{"formula": "trigonal Mo2CrRuN4 (molybdenum chromium ruthenium nitride)", "sg": "P-3m1", "case": "(10-10) face, 9.7-Å-thick slab", "xc": "r²SCAN", "remark": "doubtful", "work function [eV]": 4.92}
{"formula": "(0 0 1)-oriented orthorhombic intermetallic Ag4Cu surface", "sg": "Cmcm", "case": "4.0-Å-thick slab", "xc": "LDA", "work function [eV]": 4.63}
{"formula": "(0 1 0)-oriented monoclinic Sc6Se2S3 surface", "sg": "C2/m", "case": "11.0-Å-thick slab", "xc": "LDA", "work function [eV]": 3.57}
{"formula": "tetragonal BaMgPtGe2 (barium magnesium platinum germanide)", "sg": "I-4m2", "case": "(1 0 0) face, 6.6-Å-thick slab", "xc": "HSE03", "work function [eV]": 3.37}
{"formula": "(10-10)-oriented hexagonal intermetallic MgScPt surface", "sg": "P-62m", "case": "6.1-Å-thick slab", "xc": "r²SCAN", "work function [eV]": 3.55}
{"formula": "tetragonal IrPtGe4 (iridium platinum germanide)", "sg": "I41/amd", "case": "(1 1 0) face, 6.3-Å-thick slab", "xc": "r²SCAN", "work function [eV]": 4.72}
{"formula": "NbRh5", "case": "(100) film, about 8 Å thick, with Hf for the outermost Nb", "xc": "rev-vdW-DF2", "work function [eV]": 4.69}
{"formula": "(1 1 0)-oriented cubic intermetallic IrRhZnAl surface", "sg": "F-43m", "case": "8.4-Å-thick slab", "xc": "optB88-vdW", "work function [eV]": 5.00}